Computed values

cubic Dy2O3, bismuth-for-dysprosium substitution (BiDy), at the 8a Wyckoff position with 6 O nearest neighbours, average distance 2.28 Å by r²SCAN with HSE06 band edges (remark: such peaks were too low in GaN) → emission peak if radiative (electron capture at charge +2) 2.51 eV
3R-MoS2, palladium-for-molybdenum substitution (PdMo) by r²SCAN+rVV10 with HSE06 band edges (remark: a lower state may be missing; such peaks were too low in GaN) → emission peak if radiative (electron capture at charge 0) 0.75 eV
MgZn3Se4 [P-43m], W on Zn's site, an ordered alloy by r²SCAN with HSE06 band edges (remark: such peaks were too low in GaN) → emission peak if radiative (hole capture at charge +1) 0.92 eV
hexagonal La2O3, interstitial aluminum (Al_i) by r²SCAN with HSE06 band edges (remark: a lower state may be missing; a charge may not be stable; such peaks were too low in GaN) → emission peak if radiative (hole capture at charge 0) 3.80 eV
Zn4SeS3 [P-43m], Cu on Zn's site, an ordered alloy by r²SCAN with HSE06 band edges (remark: such peaks were too low in GaN; this method missed its lab check on levels) → emission peak if radiative (electron capture at charge 0) 1.80 eV
HfSiO4 [I41/amd], palladium-for-silicon substitution (PdSi) by r²SCAN with HSE06 band edges (remark: such peaks were too low in GaN) → emission peak if radiative (hole capture at charge -2) 2.86 eV
HfZrO4 [P21], strontium-for-zirconium substitution (SrZr), chemically ordered alloy by r²SCAN with HSE06 band edges + a polaron self-interaction correction (remark: a charge may not be stable; such peaks were too low in GaN) → emission peak if radiative (electron capture at charge -1) 3.11 eV
InAl3P4 [P-43m], K on In's site, an ordered alloy by r²SCAN with HSE06 band edges + a polaron self-interaction correction (remark: a charge may not be stable; such peaks were too low in GaN) → emission peak if radiative (electron capture at charge -1) 0.67 eV
anosovite-type Ta3N5, sodium-for-tantalum substitution (NaTa), Wyckoff position 4c, coordinated by 6 N at an average distance of 2.08 Å by r²SCAN with HSE06 band edges (remark: a charge may not be stable; such peaks were too low in GaN) → emission peak if radiative (hole capture at charge -1) 0.72 eV
rutile MgF2, interstitial gold (Au_i) by r²SCAN with HSE06 band edges (remark: a lower state may be missing; such peaks were too low in GaN) → emission peak if radiative (hole capture at charge -1) 3.83 eV
Al7BN8 [Cm], Fe on B's site, an ordered alloy by r²SCAN with HSE06 band edges (remark: such peaks were too low in GaN; this method missed its lab check on levels) → emission peak if radiative (hole capture at charge -1) 2.58 eV
MgZnO2 [Pmc21], silver-for-zinc substitution (AgZn), chemically ordered alloy by r²SCAN with HSE06 band edges (remark: such peaks were too low in GaN; this method missed its lab check on levels) → emission peak if radiative (hole capture at charge -1) 1.41 eV
AlSb, palladium-for-aluminum substitution (PdAl) by r²SCAN+rVV10 with HSE06 band edges (remark: such peaks were too low in GaN) → emission peak if radiative (electron capture at charge 0) 0.81 eV
InAl7N8 [Cm], iridium-for-indium substitution (IrIn), chemically ordered alloy by r²SCAN with HSE06 band edges (remark: such peaks were too low in GaN) → emission peak if radiative (hole capture at charge 0) 1.81 eV
cubic Sc2O3 [Ia-3], palladium-for-scandium substitution (PdSc), at the 8a Wyckoff position with 6 O nearest neighbours, average distance 2.12 Å by r²SCAN with HSE06 band edges (remark: such peaks were too low in GaN) → emission peak if radiative (electron capture at charge 0) 1.62 eV
GaAlSb2 [P-4m2], arsenic-for-aluminum substitution (AsAl), chemically ordered alloy by r²SCAN+rVV10 with HSE06 band edges (remark: such peaks were too low in GaN) → emission peak if radiative (hole capture at charge 0) 0.55 eV
Ga7AlAs8 [F-43m], Hf on Ga's site, an ordered alloy, on the 24g site with 4 As neighbours at a mean 2.46 Å by r²SCAN with HSE06 band edges (remark: such peaks were too low in GaN; this method missed its lab check on levels) → emission peak if radiative (hole capture at charge 0) 1.22 eV
rhombohedral Bi2Te3 [R-3m], Pt on Bi's site by r²SCAN+rVV10 with HSE06 band edges (remark: a charge may not be stable; such peaks were too low in GaN; this method missed its lab check on levels) → emission peak if radiative (hole capture at charge 0) 0.37 eV
rock-salt PbSe [Fm-3m], interstitial As by r²SCAN+rVV10 with HSE06 band edges (remark: a lower state may be missing; such peaks were too low in GaN; this method missed its lab check on levels) → emission peak if radiative (electron capture at charge 0) 0.22 eV
Ge4Se3S [P-1], Ag on Ge's site, an ordered alloy, on the 2i site with 1 S + 2 Se neighbours at a mean 2.53 Å by r²SCAN+rVV10 with HSE06 band edges (remark: a lower state may be missing; such peaks were too low in GaN; this method missed its lab check on levels) → emission peak if radiative (hole capture at charge -3) 0.77 eV
Al4Sb3As [P-43m], interstitial nitrogen (N_i), chemically ordered alloy by r²SCAN+rVV10 with HSE06 band edges (remark: a lower state may be missing; such peaks were too low in GaN) → emission peak if radiative (hole capture at charge -3) 0.76 eV
rhombohedral LaAlO3, interstitial palladium (Pd_i) by r²SCAN with HSE06 band edges (remark: a lower state may be missing; such peaks were too low in GaN) → emission peak if radiative (hole capture at charge +1) 1.72 eV
rhombohedral BaTiO3, antimony-for-barium substitution (SbBa) by r²SCAN with HSE06 band edges (remark: such peaks were too low in GaN) → emission peak if radiative (electron capture at charge +3) 1.90 eV
CdTe, interstitial zinc (Zn_i) by r²SCAN+rVV10 with HSE06 band edges (remark: a lower state may be missing; such peaks were too low in GaN) → emission peak if radiative (hole capture at charge 0) 0.77 eV
GaAl3P4 [P-43m], manganese-for-aluminum substitution (MnAl), chemically ordered alloy by r²SCAN with HSE06 band edges (remark: such peaks were too low in GaN; this method missed its lab check on levels) → emission peak if radiative (electron capture at charge 0) 1.24 eV
Pb2ZrTiO6 [R3m], interstitial gold (Au_i) by r²SCAN with HSE06 band edges (remark: a lower state may be missing; such peaks were too low in GaN) → emission peak if radiative (electron capture at charge +3) 0.98 eV
InAl3As4 [P-43m], nickel-for-aluminum substitution (NiAl), chemically ordered alloy by r²SCAN with HSE06 band edges (remark: such peaks were too low in GaN; this method missed its lab check on levels) → emission peak if radiative (electron capture at charge 0) 1.31 eV